DFT results

Q: What does r2SCAN+rVV10 with HSE06 band edges give for the tetragonal Na<sub>2</sub>HgO<sub>2</sub>(001)/tetragonal SnO<sub>2</sub>(110) heterointerface, coincidence cell 2?
A: The valence-band offset (Na<sub>2</sub>HgO<sub>2</sub> minus SnO<sub>2</sub>) is 2.30 eV and the conduction-band offset (Na<sub>2</sub>HgO<sub>2</sub> minus SnO<sub>2</sub>) is 2.24 eV.

Task: estimate the r2SCAN+rVV10 with HSE06 band edges result for the cubic BeSe(110)/cubic Gd<sub>2</sub>O<sub>3</sub>(110) heterointerface (remark: 4f levels left out).
Answer: valence-band offset (BeSe minus Gd<sub>2</sub>O<sub>3</sub>) 2.18 eV and conduction-band offset (BeSe minus Gd<sub>2</sub>O<sub>3</sub>) 0.122 eV

Task: estimate the r2SCAN+rVV10 with HSE06 band edges result for the cubic La<sub>2</sub>O<sub>3</sub>(110)/cubic GaAs(110) heterointerface.
Answer: valence-band offset (La<sub>2</sub>O<sub>3</sub> minus GaAs) -2.83 eV and conduction-band offset (La<sub>2</sub>O<sub>3</sub> minus GaAs) 0.775 eV

Q: What does r2SCAN+rVV10 with HSE06 band edges give for the monoclinic YTaO<sub>4</sub>(11-1)/tetragonal SrS<sub>2</sub>(100) heterointerface?
A: The valence-band offset (YTaO<sub>4</sub> minus SrS<sub>2</sub>) is -3.53 eV and the conduction-band offset (YTaO<sub>4</sub> minus SrS<sub>2</sub>) is -0.277 eV.

Q: What does r2SCAN+rVV10 with HSE06 band edges give for the cubic ZrOS(100)/monoclinic Li<sub>3</sub>TaO<sub>4</sub>(001) heterointerface?
A: The valence-band offset (ZrOS minus Li<sub>3</sub>TaO<sub>4</sub>) is 1.47 eV and the conduction-band offset (ZrOS minus Li<sub>3</sub>TaO<sub>4</sub>) is -1.20 eV.

Task: estimate the r2SCAN+rVV10 with HSE06 band edges result for P21/c Ca3WO6(001) on Fm-3m CaS(100).
Answer: valence-band offset (Ca<sub>3</sub>WO<sub>6</sub> minus CaS) -1.88 eV and conduction-band offset (Ca<sub>3</sub>WO<sub>6</sub> minus CaS) -0.660 eV

Q: What does r2SCAN+rVV10 with HSE06 band edges give for R-3m TlBiS2(0001) on I4/mmm Rb2HgO2(101), fit 3?
A: The valence-band offset (TlBiS<sub>2</sub> minus Rb<sub>2</sub>HgO<sub>2</sub>) is 1.48 eV and the conduction-band offset (TlBiS<sub>2</sub> minus Rb<sub>2</sub>HgO<sub>2</sub>) is -1.51 eV.

Task: estimate the r2SCAN+rVV10 with HSE06 band edges result for the tetragonal Ba<sub>2</sub>CaWO<sub>6</sub>(112)/cubic HfO<sub>2</sub>(110) heterointerface, coincidence cell 2.
Answer: valence-band offset (Ba<sub>2</sub>CaWO<sub>6</sub> minus HfO<sub>2</sub>) -0.253 eV and conduction-band offset (Ba<sub>2</sub>CaWO<sub>6</sub> minus HfO<sub>2</sub>) -1.44 eV

Q: What does r2SCAN+rVV10 with HSE06 band edges give for the cubic GaSb(110)/cubic Y<sub>2</sub>O<sub>3</sub>(110) heterointerface?
A: The valence-band offset (GaSb minus Y<sub>2</sub>O<sub>3</sub>) is 2.74 eV and the conduction-band offset (GaSb minus Y<sub>2</sub>O<sub>3</sub>) is -2.33 eV.

Q: What does r2SCAN+rVV10 with HSE06 band edges give for the tetragonal SrTiN<sub>2</sub>(001)/orthorhombic Sb<sub>2</sub>Se<sub>3</sub>(100) heterointerface?
A: The valence-band offset (SrTiN<sub>2</sub> minus Sb<sub>2</sub>Se<sub>3</sub>) is 0.900 eV and the conduction-band offset (SrTiN<sub>2</sub> minus Sb<sub>2</sub>Se<sub>3</sub>) is 1.48 eV.

Q: What does r2SCAN+rVV10 with HSE06 band edges give for Fm-3m NaF(100) on Pca21 HfO2(100)?
A: The valence-band offset (NaF minus HfO<sub>2</sub>) is -2.19 eV and the conduction-band offset (NaF minus HfO<sub>2</sub>) is 0.603 eV.

Q: What does r2SCAN+rVV10 with HSE06 band edges give for the cubic BP(110)/tetragonal Ag<sub>2</sub>ZnSnS<sub>4</sub>(001) heterointerface?
A: The valence-band offset (BP minus Ag<sub>2</sub>ZnSnS<sub>4</sub>) is -0.689 eV and the conduction-band offset (BP minus Ag<sub>2</sub>ZnSnS<sub>4</sub>) is -0.0636 eV.